Task: estimate the DFT (r2SCAN) result for AlSb (F-43m) with Te replacing 1.56% of the Sb atoms (2.7×10²⁰ cm⁻³) (ordered neutral dopants, r2SCAN+rVV10 lattice parameters of the pristine host, spin-orbit coupling neglected) (remark: not checked against measurements).
Answer: Fermi level above the conduction band edge (undoped host with as many electrons in jellium) 0.114 eV

Task: estimate the DFT (r2SCAN) result for cubic ZnS (F-43m) with a 1.56% Al fraction on the Zn sublattice (4.0×10²⁰ cm⁻³) (periodic dopants in charge state q = 0, undoped lattice parameters from r2SCAN, w/o SOC) (remark: not checked against measurements).
Answer: Fermi level above the conduction band edge 0.727 eV

Q: What does LAK on r²SCAN geometries give for InSb (F-43m) with Si replacing 1.56% of the In atoms (2.3×10²⁰ cm⁻³) (ordered neutral dopants, r2SCAN+rVV10 lattice parameters of the pristine host, spin-orbit coupling neglected) (remark: not checked against measurements; the band is ill-defined at some k-points; the sampled k-points may miss some valleys)?
A: The Fermi level above the conduction band edge is 0.807 eV.

Task: estimate the HSE06 on r²SCAN geometries result for AlP (F-43m) with Se replacing 1.56% of the P atoms (3.8×10²⁰ cm⁻³) (periodic dopants in charge state q = 0, undoped lattice parameters from r2SCAN, w/o SOC) (remark: not checked against measurements).
Answer: Fermi level above the conduction band edge (undoped host with as many electrons in rigid bands) 0.241 eV and density of states at the Fermi level (undoped host with as many electrons in rigid bands) 2.6e+21 per eV per cm³

Task: estimate the DFT (r2SCAN) result for Se-doped In<sub>2</sub>O<sub>3</sub> (Ia-3, 9.5×10²⁰ cm⁻³, 3.12% of In sites substituted) (uncharged dopants in a regular array, each next to 6 oxygen atoms, r2SCAN lattice as before doping, point symmetry 1 at the dopant, SOC ignored) (remark: not checked against measurements; another form is close in energy, and other methods may prefer it).
Answer: Fermi level above the conduction band edge 1.025 eV

Q: What does TASK on r²SCAN geometries give for wurtzite CdSe (P63mc) with Ga on 2.78% of the Cd sites (4.9×10²⁰ cm⁻³) (periodic array of neutral dopants, at the undoped r2SCAN+rVV10 lattice, no spin-orbit coupling) (remark: not checked against measurements)?
A: The Fermi level above the conduction band edge is 0.868 eV.

Q: What does HSE06 on r²SCAN geometries give for cubic SrTiO3 (Pm-3m) with Cl on 4.17% of the O sites (2.1×10²¹ cm⁻³) (periodic array of neutral dopants, at the undoped r2SCAN lattice, no spin-orbit coupling) (remark: not checked against measurements; forms that distort the whole host were lower; the Fermi level is uncertain)?
A: The Fermi level above the conduction band edge is 0.227 eV.

Q: What does DFT (r2SCAN) give for GaAs (F-43m) with Hf replacing 3.12% of the Ga atoms (6.9×10²⁰ cm⁻³) (periodic dopants in charge state q = 0, undoped lattice parameters from r2SCAN, w/o SOC) (remark: not checked against measurements; dopant states pin the Fermi level, so the carrier count is an estimate)?
A: The Fermi level above the conduction band edge (undoped host with as many electrons in rigid bands) is 0.370 eV and the density of states at the Fermi level (undoped host with as many electrons in rigid bands) is 1.2e+20 per eV per cm³.